DFT results

crystal & symmetry & case & method & remark & electron affinity [eV] \\
\hline
tetragonal Al₂CaTe₄(100) & I422, No. 97 & 16.0 Å thick layer & mTASK & - & 2.80 \\
LiH₂N & - & nickel-for-lithium substitution (NiLi) in a sheet, dopant: Ni, 12.5% & DFT-LDA & - & 2.73 \\
rhombohedral AuCs₅As₂(11-20) & R-3m, No. 166 & 15.3 Å thick layer & DFT (r2SCAN) & - & 1.48 \\
tetragonal NaAlI₄ (sodium aluminum iodide) & I-4, No. 82 & (100) surface, 7.1 Å thick layer & r2SCAN+rVV10 & - & 2.20 \\
hexagonal ZnKSb(11-20) & P6₃/mmc, No. 194 & 4.5 Å thick layer & hybrid DFT (HSE06) & - & 2.07 \\
hexagonal Ta₃TeI₇ & P6₃mc, No. 186 & sheet, 2-layer slab & HSE06+D3(BJ) & doubtful & 5.04 \\
Ca4AuSnN2 & Amm2 & (110) surface, 5.7 Å film & DFT-LDA & - & 1.97 \\
CaOCl & C2/m & sheet, 2 layers & r2SCAN+D3(BJ) & - & 4.19 \\
PtVSe₄ & - & sheet & LDA+U & doubtful & 4.98 \\
orthorhombic Hg₂MgTe₃(100) & Cmc2₁, No. 36 & 13.7 Å thick layer & DFT (PBEsol) & - & 4.23 \\
orthorhombic AlInO₃(100) & Pnma, No. 62 & 10.5 Å thick layer & WC & - & 4.86 \\
mixed-valence perovskite AuCsBr₃(100) & - & 11.5 Å thick layer & HSE06@PBE & - & 5.09 \\